DFT results

| crystal | symmetry | system | functional | remark | net magnetic moment μ [μB/atom] |
|---|---|---|---|---|---|
| orthorhombic FeCoSi | Pnma | 10 GPa | HISS | doubtful: the cells may be in different spin or electronic states, so their differences needn't come from the stated change | 1.07 |
| MnCo2In | Fm-3m | - | OFR2 | - | 1.13 |
| Pt3Ir2PdNi6 | Pmm2 | - | GAM | - | 0.55 |
| trigonal SnV2S5Te | P3m1 | +0.5% (0001) biaxial strain | r2SCAN | - | 0.22 |
| tetragonal Co2Ag2Cu3 | I4mm | - | r2SCAN+rVV10 | - | 0.52 |
| tetragonal Sc3Mn2Ag | P4/mmm | - | HSE06 | doubtful: it relaxed to a cell whose proportions differ from the given one's by over 8% | 1.32 |
| rhombohedral BiNi2GaO6 | R3 | - | r2SCAN | - | 0.20 |
| LiMnSbO | Pmma | - | HSE06 | - | 0.00 |
| tetragonal TiNb2Mn3 | P4/mmm | +3.6% strain applied along the [001] axis | LDA+SOC | - | 0.00 |
| trigonal PbFe2Cl6 | P-31m | - | LDA | - | 0.89 |
| MnMo7 | P4/mmm | +0.8% biaxial strain in the (100) plane | v2-sregTM | - | 0.23 |
| tetragonal BaMnNiAs2 | I-4m2 | 120-degree spiral spin configuration | r2SCAN | - | 0.00 |